Computed values

Formula & Case & Functional & Remark & Minimum energy thermochemically required for the reaction at 0 K [eV] \\
\hline
dissociative electron ionisation of an isolated CF₃CH₂OH molecule into CF₃CHOH⁺, atomic hydrogen and 2 outgoing electrons & parent molecule: 2,2,2-trifluoroethanol & PBE0-D3(BJ)//ωB97X-D3(BJ) & - & 12.18 \\
dissociative electron attachment to gas-phase RuOI yielding RuI⁻ + O & - & PBE0-D3(BJ)//ωB97X-D3(BJ) & not checked against measurements; a ground state's spin is unsure & 3.09 \\
LaF + O⁻ channel of DEA to gaseous LaOF & - & ωB97M-V//ωB97X-D3(BJ) & not checked against measurements; spin-contaminated & 5.79 \\
gas-phase ion-pair formation e⁻ + SiH3(nPr) → SiH3⁻ + nPr⁺ (rearranged) + e⁻ & - & CCSD(T)//ωB97X-D3(BJ) & not checked against measurements & 9.50 \\
reaction SOCl(g) + e⁻ → SCl⁺(g) + O⁻(g) + e⁻ & - & B2GP-PLYP-D3(BJ)//ωB97X-D3(BJ) & not checked against measurements & 12.84 \\
the gas-phase dissociative ionization e⁻ + C2HF5 → CF3 + CHF2⁺ + 2 e⁻ & parent molecule: pentafluoroethane & PBE0-D3(BJ)//ωB97X-D3(BJ) & - & 12.64 \\
gas-phase CO⁺ formation via e⁻ + FeCl₂(CO) → FeCl₂ + CO⁺ + 2e⁻ & - & CCSD(T)//ωB97X-D3(BJ) & not checked against measurements & 14.52 \\
gas-phase dissociative electron attachment e⁻ + nPrCOOH → CH2C(O)OH⁻ + C2H5 & parent molecule: butyric acid & ωB97M-V//ωB97X-D3(BJ) & not checked against measurements & 1.87 \\
electron-induced heterolysis C₂F₅ → CF₃⁺ + CF₂⁻ in the gas phase & parent molecule: pentafluoroethyl radical & B2GP-PLYP-D3(BJ)//ωB97X-D3(BJ) & not checked against measurements & 11.25 \\
gas-phase dissociative ionization e⁻ + ZrCl3(NHtBu) → ZrCl3 + NHtBu⁺ (rearranged) + 2 e⁻ & - & ωB97M-V//ωB97X-D3(BJ) & not checked against measurements & 9.06 \\
the gas-phase ion-pair formation e⁻ + c-C4H2F4 → C4H2F3⁺ (SMILES F[C]1C=CC1(F)F) + F⁻ + e⁻ & parent molecule: 3,3,4,4-tetrafluorocyclobutene & r2SCAN-D4//ωB97X-D3(BJ) & not checked against measurements & 9.43 \\
dissociative electron ionisation of an isolated NbCl₄ molecule into NbCl₃⁺, atomic chlorine and 2 outgoing electrons & - & r2SCAN-D4//ωB97X-D3(BJ) & not checked against measurements & 12.11 \\
the gas-phase dissociative ionization e⁻ + GeHF2Cl → GeHFCl⁺ + F + 2 e⁻ & - & B2GP-PLYP-D3(BJ)//ωB97X-D3(BJ) & not checked against measurements & 13.86 \\
the gas-phase dissociative electron attachment e⁻ + ZnH(hmds) → Zn(hmds) + H⁻ & hmds: bis(trimethylsilyl)amido & ωB97M-V//ωB97X-D3(BJ) & not checked against measurements & 2.76 \\
the gas-phase dissociative electron attachment e⁻ + SnCl2(NCMe) → SnCl(NCMe)⁻ (as loosely held pieces) + Cl & NCMe: acetonitrile & PBE0-D3(BJ)//ωB97X-D3(BJ) & not checked against measurements & 2.65 \\
electron-induced breakup of a free Mo(PF₃) molecule into atomic molybdenum, the PF₃⁺ cation and 2 outgoing electrons & - & PBE0-D3(BJ)//ωB97X-D3(BJ) & not checked against measurements; a ground state's spin is unsure & 11.36 \\
gas-phase ion-pair formation e⁻ + SnMe(OMe)3 → SnMe(OMe)2⁻ + OCH3⁺ (rearranged) + e⁻ & - & r2SCAN-D4//ωB97X-D3(BJ) & not checked against measurements & 8.10 \\
dissociative electron attachment to gas-phase Si(SH)₃ forming SH⁻ and Si(SH)₂ & - & CCSD(T)//ωB97X-D3(BJ) & not checked against measurements & -0.37 \\
gas-phase ion-pair formation e⁻ + HfCl3(dmp) → HfCl2(dmp)⁺ + Cl⁻ + e⁻ & dmp: 3-dimethylaminopropyl & ωB97M-V//ωB97X-D3(BJ) & not checked against measurements & 7.00 \\
dissociative electron attachment to gas-phase Cu(O₂CH) giving O₂CH⁻ and Cu & - & ωB97M-V//ωB97X-D3(BJ) & not checked against measurements & 0.19 \\
gas-phase dissociative ionization e⁻ + PhCN → C7H4N (SMILES N#Cc1[c]cccc1) + H⁺ + 2 e⁻ & parent molecule: benzonitrile & r2SCAN-D4//ωB97X-D3(BJ) & - & 18.23 \\
gas-phase dissociative ionization e⁻ + B(NMe3) → B + NMe3⁺ + 2 e⁻ & - & r2SCAN-D4//ωB97X-D3(BJ) & not checked against measurements & 8.57 \\
gas-phase NH₂⁺ formation via e⁻ + La(NH₂)₃ → La(NH₂)₂ + NH₂⁺ + 2e⁻ & - & r2SCAN-D4//ωB97X-D3(BJ) & not checked against measurements & 14.92 \\
gas-phase dissociative ionization e⁻ + VO(OMe)2 → VO(OMe)⁺ + OCH3 + 2 e⁻ & - & ωB97M-V//ωB97X-D3(BJ) & not checked against measurements & 11.90 \\